Computed values

formula	symmetry	system	functional	remark	result
β-Si$_3$N$_4$	P6$_3$/m, No. 176	V$_{\mathrm{N}}$, on the 2c lattice site with fractional coordinates 1/3, 2/3, 0.25	DD-RSH-CAM	further charges may be stable	(2-/3-) triple acceptor level above the valence band 6.15 eV; (2-/3-) triple acceptor level below the conduction band 0.77 eV
Cd$_2$TeSe	P-4m2, No. 115	F$_{\mathrm{Te}}$	DD-RSH-CAM	-	(1+/1-) transition level above the valence band 1.56 eV; (1+/1-) transition level below the conduction band 0.21 eV
fibrous red P	P-1, No. 2	O$_{\mathrm{P}}$, lattice site 2i, frac. coords [0.04, 0.1, 0.35]	HSE	-	(1+/0) donor level above the valence band 0.30 eV; (1+/0) donor level below the conduction band 2.05 eV; (0/1-) acceptor level above the valence band 1.54 eV; (0/1-) acceptor level below the conduction band 0.81 eV
wurtzite ZnO	P63mc	N on O's site next to interstitial Li	PBE0	-	(1+/0) donor level above the valence band 1.17 eV
Ag$_3$BiO$_3$	I4$_1$, No. 80	N$_{\mathrm{O}}$, site 8b, x/a = 0.04, y/b = 0.91, z/c = 0.66	r2SCAN with HSE06 band edges	-	(0/1-) acceptor level above the valence band 1.10 eV; (0/1-) acceptor level below the conduction band 1.52 eV
YF$_3$	P6$_3$/m, No. 176	H$_{\mathrm{i}}$	HSE	-	(1+/0) donor level above the valence band 6.84 eV; (1+/0) donor level below the conduction band 3.60 eV; (0/1-) acceptor level above the valence band 7.28 eV; (0/1-) acceptor level below the conduction band 3.15 eV
IrSbTe	P213	I on Te's site	HSE	further charges may be stable	(1+/0) donor level above the valence band 1.23 eV; (1+/0) donor level below the conduction band 0.03 eV
LiMg$_4$Os$_2$H$_{13}$	P6$_3$/mmc, No. 194	Li$_{\mathrm{i}}$	r2SCAN with HSE06 band edges	further charges may be stable	(1+/0) donor level above the valence band 4.11 eV; (1+/0) donor level below the conduction band 0.48 eV
YOF	P21/c	interstitial O	HSE	further charges may be stable	(2+/0) transition level above the valence band 0.74 eV; (2+/0) transition level below the conduction band 5.92 eV; (0/2-) transition level above the valence band 2.42 eV; (0/2-) transition level below the conduction band 4.24 eV
Cu$_2$AlBS$_4$	I-4, No. 82	Gd$_{\mathrm{Cu}}$, 2c site (0, 0.5, 0.25)	HSE	4f levels left out	(1-/2-) double acceptor level above the valence band 2.81 eV; (1-/2-) double acceptor level below the conduction band 0.19 eV
CdI2-type HfS$_2$	-	Nb$_{\mathrm{Hf}}$	HSE	-	(1+/0) donor level above the valence band 0.85 eV; (1+/0) donor level below the conduction band 1.01 eV; (0/1-) acceptor level above the valence band 1.48 eV; (0/1-) acceptor level below the conduction band 0.38 eV
HfZrO$_4$	Pc, No. 7	O$_{\mathrm{i}}$–Si$_{\mathrm{Hf}}$ center, atomically ordered alloy	HSE	some electrons of Si_Hf–O_i(-4) may be the host's own; Si_Hf–O_i(-4) may not be converged	(2-/4-) transition level above the valence band 5.27 eV; (2-/4-) transition level below the conduction band 0.32 eV